Calculated properties

| crystal | symmetry | system | expt. | functional | remark | m$_{e}$* [m0] |
|---|---|---|---|---|---|---|
| lithium titanium tungsten oxide (Li$_{2}$TiWO$_{6}$) | P4/mmm, tetragonal | - | - | DFT-PBEsol | doubtful: the gap is so narrow that the bands may be inverted | 0.26 |
| ordered Ba$_{2}$Mg$_{0.5}$Zn$_{0.5}$As$_{2}$ | I222, orthorhombic | - | - | PBE+D3(BJ) | - | 0.37 |
| NaBH8O7 | P-1 | - | - | PBE+D3(BJ) | - | 2.53 |
| ordered Hf$_{0.5}$Ti$_{0.5}$S$_{3}$ | - | atomically thin sheet | - | DFT (LDA) | - | 0.49 |
| indium gallium aluminum nitride (InGaAlN$_{3}$) | Cm, monoclinic | - | - | DFT (r2SCAN) | - | 0.18 |
| high cristobalite (SiO$_{2}$) | - | +3.6% uniaxial strain along [001] | SiO2 (amorphous): electron mass 0.5 m_e (film, tunnelling effective mass, thermally grown thin oxide, Fowler-Nordheim tunnelling) | PBE+D3(BJ) | - | 0.59 |
| monoclinic Li2ZrO3 | C2/c | - | - | mBJ | - | 1.00 |
| ScGe2SbSe5 | P3m1 | - | - | DFT-PBE | doubtful | 0.58 |
| GeSi$_{5}$ | P3m1, trigonal | - | - | DFT (LDA) | - | 0.27 |
| SiC | P3m1, trigonal | - | SiC (alpha, wurtzite, P63mc): electron mass 0.6 m_e (300 K) | DFT-PBEsol | - | 0.34 |
| ScZnAlO4 | R3m | -0.75% biaxial strain in the (0001) plane | - | DFT (LDA) | - | 0.42 |
| tetragonal PbTiO$_{3}$ | - | +2% biaxial strain in the (001) plane | - | DFT-PBEsol | doubtful | 0.77 |
| magnesium cadmium mercury selenide (MgCdHgSe$_{3}$) | P3m1, trigonal | +1.6% biaxial strain in the (11-20) plane | - | PBEsol+D3(BJ) | doubtful: the gap is so narrow that the bands may be inverted | 0.05 |
| Tl2BrCl | P4/mmm | - | - | DFT-PBEsol | - | 0.22 |
| ordered Hf$_{0.5}$Zr$_{0.25}$Ti$_{0.25}$S$_{2}$ | - | atomically thin sheet | - | DFT-PBEsol | - | 0.49 |
| ordered In$_{0.5}$Al$_{0.5}$P$_{0.25}$Sb$_{0.25}$As$_{0.5}$ | C2, monoclinic | - | - | DFT-PBE | - | 0.05 |
| KLiSnN2 | P-4m2 | - | - | DFT-PBEsol | - | 0.19 |
| ordered GaP$_{0.4}$As$_{0.4}$Sb$_{0.2}$ | Cm, monoclinic | -1% biaxial strain in the (001) plane | - | DFT-PBEsol | - | 0.05 |
| lead mercury sulfide (PbHg$_{4}$S$_{5}$) | Imm2, orthorhombic | -2% biaxial strain in the (100) plane | - | PBE+D3 | - | 0.53 |
| CuTe$_{2}$I | P2$_{1}$/c, monoclinic | +4.5% shear strain between [001] and [010] | - | DFT (r2SCAN) | doubtful | 0.76 |
| sodium niobium bismuth oxide (Na$_{2}$NbBiO$_{6}$) | R-3, rhombohedral | - | - | revPBE | - | 0.62 |
| lead tin titanium oxide (Pb$_{2}$SnTiO$_{6}$) | I4mm, tetragonal | - | - | DFT (LDA) | - | 0.31 |
| BaCaMg4Sb4 | P2/m | - | - | DFT-PBEsol | - | 0.29 |
| PbMgSSe | R3m, rhombohedral | - | - | BLYP | - | 0.40 |
| alpha-V2O5 | Pmmn | -0.5% biaxial strain in the (100) plane | - | DFT-PBE | - | 3.02 |
| rubidium gallium oxide (RbGaO$_{2}$) | Fd-3m, cubic | -1% biaxial strain in the (001) plane | - | DFT-PBEsol | - | 0.31 |
| ordered Sn$_{0.25}$Ge$_{0.25}$Si$_{0.5}$O$_{2}$ | P3m1, trigonal | - | - | DFT-PBEsol | - | 0.56 |
| lead hafnium tin oxide (Pb$_{2}$HfSnO$_{6}$) | P4/mmm, tetragonal | - | - | r2SCAN+rVV10 | - | 0.29 |
| magnesium oxide (MgO) | P6$_{3}$mc, hexagonal | - | - | PBE+D4 | - | 0.34 |
| SiF$_{4}$ | I4/mmm, tetragonal | at 2 GPa | - | RPBE+D3 | - | 0.63 |
| α-SnSe | - | +1.5% uniaxial strain along [100] | - | optB88-vdW | doubtful: the k-points may have missed a band edge, or a crossing of bands | 0.23 |
| niobium oxide (Nb$_{2}$O$_{5}$) | P2/m, monoclinic | -1% uniaxial strain along [010] | unstrained Nb2O5 (phase not stated): electron mass 3 m_e (density-of-states) | DFT (r2SCAN) | doubtful | 0.77 |